Simulation summary

clean TiN(100), GaCl3 adsorbed on a full inhibitor layer of butanethiol (bound by BuSH → C4H9S* + ½ H2; 5.6 per nm²), 1.78 nm² cell by optB88-vdW//r²SCAN+rVV10 (remark: not checked against measurements; the reference layer relaxed to a lower form) -> E_ads of the molecule (negative = bound) -0.47 eV